Task: estimate the r2SCAN meta-GGA result for an O atom (bonded to 2 In and 1 Zn; 3.15 Å from the defect) at an O vacancy (charge 0; the missing O was bonded to 1 In and 2 Zn; nearest metals Zn at 1.6 Å, In at 1.8 Å, Zn at 2.1 Å, Zn at 3.8 Å and In at 4.0 Å) in InGaZnO₄ in a low-density amorphous state at 5.24 g/cm³ (remark: not checked against measurements; a learned potential made the glass; with the core hole its sign may differ).
Answer: initial-state oxygen 1s core-electron binding energy minus its mean value in the film without defects -0.48 eV and initial-state O 1s core-level binding energy shift relative to the same atom in the defect-free structure -0.07 eV

Task: estimate the r2SCAN meta-GGA result for an O atom (bonded to 4 Ga; 3.94 Å from the defect) at an O vacancy holding one H (charge -1; as H on metal; the missing O was bonded to 3 Ga; nearest metals Ga at 1.5 Å, Ga at 1.6 Å, Ga at 2.1 Å, Ga at 2.7 Å and Ga at 3.4 Å) in amorphous mixed oxide of indium, gallium and zinc in the atomic proportions 1:4:1 (remark: not checked against measurements; a learned potential made the glass; metals trap two of the electrons, and in HSE06 such forms are almost never as stable as charge +1; without the cell's charged background, about 0.2 eV higher per unit of positive charge; with the core hole its sign may differ).
Answer: initial-state oxygen 1s core-electron binding energy minus its mean value in the film without defects 0.41 eV and initial-state O 1s core-level binding energy shift relative to the same atom in the defect-free structure -0.13 eV

Q: What does r2SCAN meta-GGA give for an O atom (bonded to 2 In, 1 Ga and 1 Zn; 2.98 Å from the defect) at an O vacancy (charge 0; the missing O was bonded to 1 In, 2 Ga and 1 Zn; nearest metals Ga at 1.7 Å, Ga at 1.7 Å, Zn at 1.8 Å, In at 2.7 Å and Ga at 3.2 Å) in amorphous mixed oxide of indium, gallium and zinc in the atomic proportions 1:3:6 (remark: not checked against measurements; a learned potential made the glass; with the core hole its sign may differ)?
A: The initial-state oxygen 1s core-electron binding energy minus its mean value in the film without defects is 0.62 eV and the initial-state O 1s core-level binding energy shift relative to the same atom in the defect-free structure is -0.03 eV.

Q: What does r2SCAN meta-GGA give for an O atom (bonded to 1 Ga and 2 Zn; 3.87 Å from the defect) at interstitial H (charge -1; as a hydroxyl; nearest metals Zn at 2.3 Å, Zn at 2.4 Å, Ga at 2.6 Å, Ga at 2.6 Å and Ga at 2.9 Å) in amorphous Ga-Zn mixed oxide with a molar Ga-to-Zn ratio of 1:2 (remark: not checked against measurements; a learned potential made the glass; metals trap two of the electrons, and in HSE06 such forms are almost never as stable as charge +1; without the cell's charged background, about 0.2 eV higher per unit of positive charge; with the core hole its sign may differ)?
A: The initial-state oxygen 1s core-electron binding energy minus its mean value in the film without defects is -0.16 eV and the initial-state O 1s core-level binding energy shift relative to the same atom in the defect-free structure is -0.07 eV.

Task: estimate the r2SCAN meta-GGA result for an O atom (bonded to 2 Ga and 1 Zn; 3.60 Å from the defect) at an O vacancy (charge +2; the missing O was bonded to 2 In and 1 Ga; nearest metals Ga at 2.0 Å, In at 2.0 Å, In at 2.9 Å, In at 3.4 Å and Ga at 3.5 Å) in amorphous mixed oxide of indium, gallium and zinc in the atomic proportions 1:2:1 (remark: not checked against measurements; a learned potential made the glass; includes a lasting rearrangement of the glass; without the cell's charged background, about 0.2 eV higher per unit of positive charge; with the core hole its sign may differ).
Answer: initial-state oxygen 1s core-electron binding energy minus its mean value in the film without defects 0.10 eV and initial-state O 1s core-level binding energy shift relative to the same atom in the defect-free structure -0.02 eV

Q: What does r2SCAN meta-GGA give for an O atom (bonded to 2 In and 1 Ga; 3.13 Å from the defect) at an O vacancy (charge +2; the missing O was bonded to 2 In and 1 Ga; nearest metals In at 2.1 Å, Ga at 2.4 Å, In at 2.8 Å, In at 3.1 Å and In at 3.5 Å) in amorphous In-Ga oxide (In:Ga = 3:1) (remark: not checked against measurements; a learned potential made the glass; includes a lasting rearrangement of the glass; without the cell's charged background, about 0.2 eV higher per unit of positive charge; with the core hole its sign may differ)?
A: The initial-state oxygen 1s core-electron binding energy minus its mean value in the film without defects is 0.28 eV and the initial-state O 1s core-level binding energy shift relative to the same atom in the defect-free structure is -0.18 eV.

Q: What does r2SCAN meta-GGA give for an O atom (bonded to 2 In and 1 Ga; 3.40 Å from the defect) at an O vacancy (charge 0; the missing O was bonded to 2 In, 1 Ga and 1 Zn; nearest metals Zn at 1.4 Å, In at 2.3 Å, In at 2.4 Å, Ga at 2.4 Å and Zn at 3.5 Å) in amorphous mixed oxide of indium, gallium and zinc in the atomic proportions 2:1:1 (remark: not checked against measurements; a learned potential made the glass; it may ionize in a larger cell; with the core hole its sign may differ)?
A: The initial-state oxygen 1s core-electron binding energy minus its mean value in the film without defects is -0.59 eV and the initial-state O 1s core-level binding energy shift relative to the same atom in the defect-free structure is 0.04 eV.

Q: What does r2SCAN meta-GGA give for an O atom (bonded to 3 In and 1 Zn; 2.97 Å from the defect) at an O vacancy (charge +2; the missing O was bonded to 3 In and 2 Zn; nearest metals Zn at 2.2 Å, In at 2.4 Å, In at 2.4 Å, Zn at 2.4 Å and In at 2.6 Å) in amorphous In-Zn mixed oxide with a molar In-to-Zn ratio of 1:2 (remark: not checked against measurements; a learned potential made the glass; without the cell's charged background, about 0.2 eV higher per unit of positive charge; with the core hole its sign may differ)?
A: The initial-state oxygen 1s core-electron binding energy minus its mean value in the film without defects is 0.81 eV and the initial-state O 1s core-level binding energy shift relative to the same atom in the defect-free structure is 0.42 eV.